Calculated properties

ZnN₆ (space group #14), +0.75% uniaxial strain along [010] by HSE06+D3(BJ) => calculated band gap 4.99 eV